HSE run on β-Ga₂O₃ in C2/m, Al_Ga-Be_Ga pair, charge 0, spin 1/2, on the Ga site with 4 O at a mean 1.84 Å and the Ga site with 6 O at a mean 2.00 Å, about C1 symmetry, nucleus: Ga with 6 O at 1.92 to 2.08 Å, 2.08 Å from the atom with the most spin, the lower in isotropic coupling's size of 2 such (remark: the isotropic part lacks core polarization) finished: principal ⁶⁹Ga hyperfine value (smallest in size) = -50.7 MHz, principal ⁶⁹Ga hyperfine value (middle in size) = -51.0 MHz, principal ⁶⁹Ga hyperfine value (largest in size) = -53.6 MHz
HSE run on GaN, In_Ga-Mn_Ga pair, charge -1, spin 5/2, about Cs symmetry, nucleus: Ga with 4 N at 1.91 to 1.96 Å, 3.23 Å from the atom with the most spin, mean of 2 alike (remark: the isotropic part lacks core polarization) finished: principal ⁶⁹Ga hyperfine value (smallest in size) = 7.91 MHz, principal ⁶⁹Ga hyperfine value (middle in size) = 8.62 MHz, principal ⁶⁹Ga hyperfine value (largest in size) = 10.1 MHz